Computed values

1. AgFe₂Ni₄Pt (P4/mmm, No. 123): LDA D(E) averaged from about 0.2 eV below to about 0.2 eV above EF 1.024 states/eV per atom, spin polarization P close to the Fermi level -69.71 %, Voigt–Reuss–Hill shear modulus 97.43 GPa, VRH-averaged elastic modulus E 256.2 GPa, elastic tensor component C11 317.0 GPa, elastic tensor component C12 180.3 GPa
2. CGeSi₈ (R3m, No. 160), uniaxial [112̄0] strain of -1.5%: PBEsol D(E) averaged from about 0.2 eV below to about 0.2 eV above EF 0.097 states/eV per atom, strain energy Es 1.656 meV per atom, longitudinal stress in uniaxial tension (+) or compression (−) -1.983 GPa
3. VNb2MoSi4 (Pmmm), at 12 GPa: PBEsol D(E) averaged from about 0.2 eV below to about 0.2 eV above EF 0.604 states/eV per atom
4. Al₄Ir₃Pt (R3̄m, No. 166): rev-vdW-DF2 D(E) averaged from about 0.2 eV below to about 0.2 eV above EF 0.723 states/eV per atom